compound	space group	system	theory	remark	E_vac − E_VBM [eV]	experimental value
potassium iodide (KI)	Fm-3m, No. 225	(001) face, 14.0 Å thick film	SCAN	-	5.97	KI (Fm-3m): ionisation energy = 7.19 eV (photoelectric threshold)
CdPbSeTe(11-20)	R3m, No. 160	8.5 Å thick film	MS2	-	4.99	-
ZnCl2	I-42d	(110) surface, 7.8 Å film	PBE+D3	-	7.66	-
Ga2Al3Sb4As	R3m	(11-20) surface, 6.5 Å film	PBEsol+D3(BJ)	-	4.80	-
tetragonal silver gallium sulfide(110)	-	7.9 Å thick film	AM05	-	5.77	-
hafnium titanate (HfTiO4)	P21, No. 4	(001) face, 10.2 Å thick film	GGA-PBEsol	-	4.19	-
GeAsSe	Pnna, No. 52	isolated sheet, 2 layers thick	HSE06 hybrid DFT	-	6.14	-
Ga2BSbAs2(11-20)	P3m1, No. 156	3.9 Å thick film	r2SCAN meta-GGA	-	5.36	-
WMo2S3Se3	Cm	sheet, 1 layer	rev-vdW-DF2	doubtful	5.77	-
ScInN2	Pmmn	(010) surface, 4.5 Å film	DFT-LDA	-	4.38	-
Pb4SnSe5	R-3m	(11-20) surface, 8.6 Å film	r2SCAN meta-GGA	-	4.63	-
lutetium niobate (LuNbO4)	P21, No. 4	(001) face, 16.0 Å thick film	GGA-PBEsol	-	3.73	-